First-principles data

Within HSE, Mg on Si's site next to interstitial F in 4H-SiC (P63mc) (on the quasi-cubic site of Si, net spin 1 μB at charge 0 and 0 μB at charge -1) is found to have a mass-weighted structural difference ΔQ = (Σ mi ΔR_i²)^½ between charge states 0 and -1 of 2.88 amu^½ Å and a maximum atomic displacement between charge states 0 and -1 of 0.60 angstrom. a Ga-site vacancy close to the Al₂O₃/In₀.₅Ga₀.₅As(001) interface (As-terminated substrate) (2.4 Å into the In₀.₅Ga₀.₅As from interface 1, the upper As-terminated (001) face of In₀.₅Ga₀.₅As against Al₂O₃, site bonded to 4 As) was studied in HSE (remark: one site in one model; one charge is only metastable; the defect moves or rebonds away from this site; includes a wider rearrangement of the stack; not converged with the cell's size; a lower state of another sort isn't counted; this method missed its lab check; includes rebonding), where its mass-weighted atomic displacement on charge capture or emission, ΔQ (+1/0) equals 33.9 amu^½ Å. A nearest-neighbor Sn_{Si}–Zn_{Si} pair in Si-I (overall spin moment 0 μB when the defect charge is 0, 1 μB when it is -1) was studied in r²SCAN, where its mass-weighted structural difference ΔQ = (Σ mi ΔR_i²)^½ between charge states 0 and -1 equals 1.03 amu^½ Å and its maximum atomic displacement between charge states 0 and -1 equals 0.05 angstrom. Ag on C's site in C (Fd-3m) (net spin 2 μB at charge -1 and 1 μB at charge -2) was studied in r²SCAN (remark: the spin is unsure), where its mass-weighted structural difference ΔQ = (Σ mi ΔR_i²)^½ between charge states -1 and -2 equals 0.79 amu^½ Å and its maximum atomic displacement between charge states -1 and -2 equals 0.06 angstrom. Within r²SCAN, a Rh_{Hf} center in ordered Hf₀.₅Zr₀.₅O₂ (No. 7) (total spin moment of 1 μB in the -4 charge state and 0 μB in the -5 charge state, with a metastable structure in the -5 charge state) (remark: it has rearranged away from the named sites; one charge is never the lowest (negative U)) is found to have a mass-weighted structural difference ΔQ = (Σ mi ΔR_i²)^½ between charge states -4 and -5 of 3.51 amu^½ Å and a maximum atomic displacement between charge states -4 and -5 of 0.24 angstrom. A nearest-neighbor C_{O}–V_{O} pair in β-Ga₂O₃ (No. 12) (at O sites with 4 Ga neighbors (average 2.01 Å) and 3 Ga neighbors (average 1.87 Å), spin moment 1 μB in the +3 charge state and 0 μB in the +2 charge state) was studied in DD-r2SCAN (remark: one charge is never the lowest (negative U); the pair isn't bound at some charges), where its mass-weighted structural difference ΔQ = (Σ mi ΔR_i²)^½ between charge states +3 and +2 equals 2.55 amu^½ Å and its maximum atomic displacement between charge states +3 and +2 equals 0.16 angstrom. Within HSE, a nearest-neighbor Hf_{In}–V_{Ga} pair in InGaZnO₄ (No. 10) (cations ordered, In site, first shell of 6 O with mean distance 2.19 Å, m_tot = 3 μB at q = +3 and 2 μB at q = +2) (remark: the same atoms are lower as another defect; the spin is unsure) is found to have a mass-weighted structural difference ΔQ = (Σ mi ΔR_i²)^½ between charge states +3 and +2 of 3.54 amu^½ Å and a maximum atomic displacement between charge states +3 and +2 of 0.26 angstrom. A nearest-neighbor Si_{Al}–V_{N} pair in wurtzite AlN (overall spin moment 0 μB when the defect charge is +2, 1 μB when it is +1) was studied in HSE (remark: the pair isn't bound at some charges), where its mass-weighted structural difference ΔQ = (Σ mi ΔR_i²)^½ between charge states +2 and +1 equals 2.06 amu^½ Å and its maximum atomic displacement between charge states +2 and +1 equals 0.23 angstrom. Interstitial Mo in zinc-blende GaAs (F-43m) (net spin 2 μB at charge +2 and 1 μB at charge +1) was studied in r²SCAN, where its mass-weighted structural difference ΔQ = (Σ mi ΔR_i²)^½ between charge states +2 and +1 equals 2.59 amu^½ Å and its maximum atomic displacement between charge states +2 and +1 equals 0.11 angstrom. Within DD-r2SCAN, a nearest-neighbor N_{O}–Ta_{Hf} pair in monoclinic HfO₂ (oxygen site having 3 hafnium neighbours, mean distance 2.08 Å, excess of spin-up over spin-down worth 1 μB at charge +3 and 0 μB at charge +2, charge +3 relaxed to a metastable form) (remark: one charge is never the lowest (negative U); the pair isn't bound at some charges) is found to have a mass-weighted structural difference ΔQ = (Σ mi ΔR_i²)^½ between charge states +3 and +2 of 2.74 amu^½ Å and a maximum atomic displacement between charge states +3 and +2 of 0.16 angstrom. Bi on Sn's site in rutile SnO2 (P42/mnm) (net spin 1 μB at charge 0 and 0 μB at charge -1) was studied in DD-r2SCAN, where its mass-weighted structural difference ΔQ = (Σ mi ΔR_i²)^½ between charge states 0 and -1 equals 1.33 amu^½ Å and its maximum atomic displacement between charge states 0 and -1 equals 0.10 angstrom. Within r²SCAN, a Ni_{Cd} center in cubic CdTe (overall spin moment 2 μB when the defect charge is 0, 1 μB when it is -1) is found to have a mass-weighted structural difference ΔQ = (Σ mi ΔR_i²)^½ between charge states 0 and -1 of 3.72 amu^½ Å and a maximum atomic displacement between charge states 0 and -1 of 0.12 angstrom. Within HSE, a Si vacancy near the interface of SiO2 on Si(001) (model 3) (0.5 Å into the Si from interface 1, at a site bonded to 4 Si) (remark: one site in one model; one charge is only metastable; includes a wider rearrangement of the stack; its rebonding leaves an atom further out short of a bond; this method missed its lab check; includes rebonding) is found to have a mass-weighted atomic displacement on charge capture or emission, ΔQ (0/-2) of 17.6 amu^½ Å. Al on Ga's site next to a vacancy of Ga in wurtzite GaN (P63mc) (net spin 3 μB at charge 0 and 2 μB at charge -1) was studied in r²SCAN (remark: the spin is unsure), where its mass-weighted structural difference ΔQ = (Σ mi ΔR_i²)^½ between charge states 0 and -1 equals 1.35 amu^½ Å and its maximum atomic displacement between charge states 0 and -1 equals 0.07 angstrom. interstitial H in the HfSiO₄/Si(001) interface region (0.2 Å into the amorphous HfSiO4 from interface 1, the upper (001) face of Si against HfSiO4, bonded to 1 Hf + 1 Si at charge +1, bonded to 1 Si at charge -1) was studied in HSE (remark: one site in one model; a metastable level; its rebonding leaves an atom further out short of a bond; this method missed its lab check; includes rebonding), where its mass-weighted atomic displacement on charge capture or emission, ΔQ (0/-1) equals 11.8 amu^½ Å. Within HISS, interstitial H next to interstitial H in beta-Si3N4 (P63/m) (net spin 1 μB at charge -1 and 0 μB at charge -2, in a metastable form at charge -2) (remark: one charge is never the lowest (negative U); the pair isn't bound at some charges) is found to have a mass-weighted structural difference ΔQ = (Σ mi ΔR_i²)^½ between charge states -1 and -2 of 2.50 amu^½ Å and a maximum atomic displacement between charge states -1 and -2 of 0.26 angstrom. Ni on Ti's site in rutile TiO2 (P42/mnm) (net spin 0 μB at charge 0 and 1 μB at charge -1) was studied in HISS (remark: the same atoms are lower as another defect; the spin is unsure; depends on the cell's size), where its mass-weighted structural difference ΔQ = (Σ mi ΔR_i²)^½ between charge states 0 and -1 equals 2.27 amu^½ Å and its maximum atomic displacement between charge states 0 and -1 equals 0.17 angstrom. A nearest-neighbor V_{Si}–Hᵢ pair in zinc-blende Si₀.₅Ge₀.₅ (alloy with ordered site occupancy, spin-only moment 2 μ_B at charge state -1, 1 μ_B at charge state -2) was studied in DD-r2SCAN (remark: the spin is unsure), where its mass-weighted structural difference ΔQ = (Σ mi ΔR_i²)^½ between charge states -1 and -2 equals 2.52 amu^½ Å and its maximum atomic displacement between charge states -1 and -2 equals 0.13 angstrom. Within HSE, an Ir_{Ga} center in cubic GaP (overall spin moment 0 μB when the defect charge is +2, 1 μB when it is +1) is found to have a mass-weighted structural difference ΔQ = (Σ mi ΔR_i²)^½ between charge states +2 and +1 of 2.16 amu^½ Å and a maximum atomic displacement between charge states +2 and +1 of 0.12 angstrom. Within r²SCAN, a nearest-neighbor S_{O}–Hᵢ pair in α-quartz SiO₂ (total spin moment of 1 μB in the 0 charge state and 0 μB in the -1 charge state, with a metastable structure in the 0 charge state) (remark: one charge is never the lowest (negative U)) is found to have a mass-weighted structural difference ΔQ = (Σ mi ΔR_i²)^½ between charge states 0 and -1 of 5.72 amu^½ Å and a maximum atomic displacement between charge states 0 and -1 of 0.58 angstrom. A Re_{Al} center in sapphire (Al₂O₃) (overall spin moment 1 μB when the defect charge is -1, 0 μB when it is -2) was studied in r²SCAN, where its mass-weighted structural difference ΔQ = (Σ mi ΔR_i²)^½ between charge states -1 and -2 equals 1.57 amu^½ Å and its maximum atomic displacement between charge states -1 and -2 equals 0.12 angstrom. A S_{Zn} center in cubic ZnS (overall spin moment 0 μB when the defect charge is +2, 1 μB when it is +1) was studied in HSE (remark: the spin is unsure), where its mass-weighted structural difference ΔQ = (Σ mi ΔR_i²)^½ between charge states +2 and +1 equals 5.68 amu^½ Å and its maximum atomic displacement between charge states +2 and +1 equals 0.42 angstrom. Within DD-r2SCAN, N on O's site next to interstitial H in wurtzite ZnO (P63mc) (net spin 1 μB at charge +3 and 0 μB at charge +2) (remark: one charge is never the lowest (negative U); the pair isn't bound at some charges) is found to have a mass-weighted structural difference ΔQ = (Σ mi ΔR_i²)^½ between charge states +3 and +2 of 3.15 amu^½ Å and a maximum atomic displacement between charge states +3 and +2 of 0.20 angstrom. A vacancy of O in rutile GeO2 (P42/mnm) (net spin 0 μB at charge +2 and 1 μB at charge +1) was studied in HISS (remark: one charge is never the lowest (negative U)), where its mass-weighted structural difference ΔQ = (Σ mi ΔR_i²)^½ between charge states +2 and +1 equals 2.41 amu^½ Å and its maximum atomic displacement between charge states +2 and +1 equals 0.26 angstrom. S on O's site near the interface of amorphous HfO2 on monolayer MoS2 (5.5 Å into the amorphous HfO2 from interface 2, at a site bonded to 3 Hf) was studied in HSE06+D3(BJ) (remark: one site in one model; one charge is only metastable; not converged with the cell's size; its depth differs with its charge; this method missed its lab check; includes rebonding), where its mass-weighted atomic displacement on charge capture or emission, ΔQ (+2/+1) equals 25.6 amu^½ Å. interstitial O atom in the vicinity of the SiO₂/Si₃N₄ interface (amorphous SiO₂ layer, 0.5 Å away from interface 2, bonded to 2 silicon atom(s) when the charge is +2 and 2 when it is -2) was studied in HSE (remark: one site in one model; includes a wider rearrangement of the stack; its depth differs with its charge; this method missed its lab check; includes rebonding), where its mass-weighted atomic displacement on charge capture or emission, ΔQ (0/-2) equals 18.2 amu^½ Å. A Pb_{Zn} center in zinc-blende ZnSe (No. 216) (overall spin moment 1 μB when the defect charge is +1, 0 μB when it is 0) was studied in HSE, where its mass-weighted structural difference ΔQ = (Σ mi ΔR_i²)^½ between charge states +1 and 0 equals 2.34 amu^½ Å and its maximum atomic displacement between charge states +1 and 0 equals 0.11 angstrom. Within HSE, N_O near the a-Al₂O₃/a-InGa₃Zn₂O₈ interface (distance to interface 1 = 2.5 Å, in a-InGa₃Zn₂O₈, nearest neighbors 2 × Ga, 2 × Zn) (remark: one site in one model; a metastable level; the glass itself may hold the carrier; includes a wider rearrangement of the stack; this method missed its lab check; includes rebonding) is found to have a mass-weighted atomic displacement on charge capture or emission, ΔQ (+1/0) of 16.3 amu^½ Å. Within r²SCAN, a C_{O} center in monoclinic ZrO₂ (oxygen site having 4 zirconium neighbours, mean distance 2.21 Å, excess of spin-up over spin-down worth 0 μB at charge 0 and 1 μB at charge -1, charge 0 relaxed to a metastable form) (remark: one charge is never the lowest (negative U)) is found to have a mass-weighted structural difference ΔQ = (Σ mi ΔR_i²)^½ between charge states 0 and -1 of 5.80 amu^½ Å and a maximum atomic displacement between charge states 0 and -1 of 0.88 angstrom.